DFT results

According to PBE+D3, a sheet of As2Se3 has an ionization energy of 5.34 eV. According to DFT-LDA, a sheet of In2SeS (remark: doubtful) has an ionization energy of 6.47 eV.